Computed values

[transition-state theory on HSE06//r2SCAN+rVV10 with r2SCAN+rVV10's prefactor] In_1 on clean InAs(110) (remark: the same calculation in r2SCAN+rVV10 missed its lab check on barriers): hopping rate per path in the easiest direction at 25 °C = 1.8e+09 s⁻¹, hopping rate per path in the easiest direction at 100 °C = 6.8e+09 s⁻¹, hopping rate per path in the easiest direction at 250 °C = 3.1e+10 s⁻¹
[transition-state theory on rev-vdW-DF2] one Cl atom adsorbed on bare β-Mo2N-type tetragonal W2N(001) (remark: the same calculation in r2SCAN+rVV10 missed its lab check on barriers; the surface is metastable, as it has a lower form; only a scale, as the barrier is under 3 kT): hopping rate per path in the easiest direction at 400 °C = 3.6e+11 s⁻¹
[transition-state theory on rev-vdW-DF2] single Mg adatom on Si(111), with one CH3 on each top Si atom (remark: the same calculation in r2SCAN+rVV10 missed its lab check on barriers; the prefactor is assumed, and may be tenfold off; only a scale, as the barrier is under 3 kT): hopping rate per path in the easiest direction at 25 °C = 5.5e+12 s⁻¹, hopping rate per path in the easiest direction at 100 °C = 7.1e+12 s⁻¹, hopping rate per path in the easiest direction at 250 °C = 1e+13 s⁻¹, hopping rate per path in the easiest direction at 400 °C = 1.3e+13 s⁻¹
[transition-state theory on PBEsol with r2SCAN+rVV10's prefactor] a single Mo adatom on Mo(110) with Ir in a quarter of its top layer (remark: not checked against measurements; the added element's arrangement is assumed): hopping rate per path in the easiest direction at 25 °C = 4.1e-07 s⁻¹, hopping rate per path in the easiest direction at 100 °C = 0.0026 s⁻¹, hopping rate per path in the easiest direction at 250 °C = 54 s⁻¹, hopping rate per path in the easiest direction at 400 °C = 14000 s⁻¹
[transition-state theory on PBEsol with r2SCAN+rVV10's prefactor] isolated Cu adatom on Ru(0001) covered with 0.25 ML of O (remark: not checked against measurements; the added element's arrangement is assumed): hopping rate per path in the easiest direction at 25 °C = 7.4e+07 s⁻¹, hopping rate per path in the easiest direction at 100 °C = 5.8e+08 s⁻¹, hopping rate per path in the easiest direction at 250 °C = 6.1e+09 s⁻¹, hopping rate per path in the easiest direction at 400 °C = 2.3e+10 s⁻¹
[transition-state theory on PBEsol with r2SCAN+rVV10's prefactor] Mo monomer on W(110) with a quarter of the first-layer atoms replaced by Al (remark: not checked against measurements; the added element's arrangement is assumed): hopping rate per path in the easiest direction at 25 °C = 3e-15 s⁻¹, hopping rate per path in the easiest direction at 100 °C = 8.5e-10 s⁻¹, hopping rate per path in the easiest direction at 250 °C = 0.0014 s⁻¹, hopping rate per path in the easiest direction at 400 °C = 3.9 s⁻¹
[transition-state theory on PBEsol with r2SCAN+rVV10's prefactor] single Cu adatom on Cu(100) with 25% of the surface-layer atoms replaced by Pb (remark: not checked against measurements; the adatom is metastable, as it's lower once it enters or rearranges the surface; the added element's arrangement is assumed): hopping rate per path in the easiest direction at 25 °C = 66000 s⁻¹, hopping rate per path in the easiest direction at 100 °C = 2.4e+06 s⁻¹, hopping rate per path in the easiest direction at 250 °C = 1.4e+08 s⁻¹, hopping rate per path in the easiest direction at 400 °C = 1.4e+09 s⁻¹
[transition-state theory on rev-vdW-DF2] single Cl adatom on monolayer MoS2 (remark: the same calculation in r2SCAN+rVV10 missed its lab check on barriers; the prefactor is assumed, and may be tenfold off): hopping rate per path in the easiest direction at 25 °C = 7.7e+08 s⁻¹, hopping rate per path in the easiest direction at 100 °C = 5.9e+09 s⁻¹, hopping rate per path in the easiest direction at 250 °C = 6.5e+10 s⁻¹, hopping rate per path in the easiest direction at 400 °C = 2.6e+11 s⁻¹
[transition-state theory on r2SCAN+rVV10] isolated Mo adatom on Ta(110) (remark: this method missed its lab check on barriers): hopping rate per path in the easiest direction at 25 °C = 110 s⁻¹, hopping rate per path in the easiest direction at 100 °C = 13000 s⁻¹, hopping rate per path in the easiest direction at 250 °C = 3.2e+06 s⁻¹, hopping rate per path in the easiest direction at 400 °C = 6.8e+07 s⁻¹
[transition-state theory on RPBE with PBEsol's prefactor] a single Ir adatom on Rh(110) (remark: the same calculation in r2SCAN+rVV10 missed its lab check on barriers; functionals disagree on its spin): hopping rate per path in the easiest direction at 25 °C = 11 s⁻¹, hopping rate per path in the easiest direction at 100 °C = 1900 s⁻¹, hopping rate per path in the easiest direction at 250 °C = 640000 s⁻¹, hopping rate per path in the easiest direction at 400 °C = 1.6e+07 s⁻¹
[transition-state theory on RPBE with r2SCAN+rVV10's prefactor] a single Au adatom on bare TiN(100) (remark: the same calculation in r2SCAN+rVV10 missed its lab check on barriers; the program warned about an electronic state): hopping rate per path in the easiest direction at 25 °C = 8e+09 s⁻¹, hopping rate per path in the easiest direction at 100 °C = 1.8e+10 s⁻¹
[transition-state theory on PBEsol] lone Ir adatom on 1.5% biaxially compressed Ti(0001) (remark: not checked against measurements; the program warned about an electronic state): hopping rate per path in the easiest direction at 25 °C = 3.8e+06 s⁻¹, hopping rate per path in the easiest direction at 100 °C = 5.5e+07 s⁻¹, hopping rate per path in the easiest direction at 250 °C = 1.1e+09 s⁻¹, hopping rate per path in the easiest direction at 400 °C = 6.1e+09 s⁻¹
[transition-state theory on r2SCAN+rVV10] isolated O adatom on Al(111) (remark: this method missed its lab check on barriers): hopping rate per path in the easiest direction at 25 °C = 0.0082 s⁻¹, hopping rate per path in the easiest direction at 100 °C = 8.7 s⁻¹, hopping rate per path in the easiest direction at 250 °C = 24000 s⁻¹, hopping rate per path in the easiest direction at 400 °C = 2e+06 s⁻¹
[transition-state theory on RPBE with r2SCAN+rVV10's prefactor] lone Cu adatom on 3% biaxially compressed Au(111) (remark: not checked against measurements; only a scale, as the barrier is under 3 kT): hopping rate per path in the easiest direction at 25 °C = 5.4e+11 s⁻¹, hopping rate per path in the easiest direction at 100 °C = 7.3e+11 s⁻¹, hopping rate per path in the easiest direction at 250 °C = 1e+12 s⁻¹, hopping rate per path in the easiest direction at 400 °C = 1.3e+12 s⁻¹
[transition-state theory on PBEsol with r2SCAN+rVV10's prefactor] a single Rh adatom on Ir(100) (remark: the same calculation in r2SCAN+rVV10 missed its lab check on barriers): hopping rate per path in the easiest direction at 25 °C = 1e-06 s⁻¹, hopping rate per path in the easiest direction at 100 °C = 0.0052 s⁻¹, hopping rate per path in the easiest direction at 250 °C = 88 s⁻¹, hopping rate per path in the easiest direction at 400 °C = 19000 s⁻¹
[transition-state theory on PBEsol with r2SCAN+rVV10's prefactor] Ag(111) with a single Ag adatom (remark: the same calculation in r2SCAN+rVV10 missed its lab check on barriers; only a scale, as the barrier is under 3 kT): hopping rate per path in the easiest direction at 25 °C = 9.4e+10 s⁻¹, hopping rate per path in the easiest direction at 100 °C = 1.6e+11 s⁻¹, hopping rate per path in the easiest direction at 250 °C = 2.9e+11 s⁻¹, hopping rate per path in the easiest direction at 400 °C = 4.1e+11 s⁻¹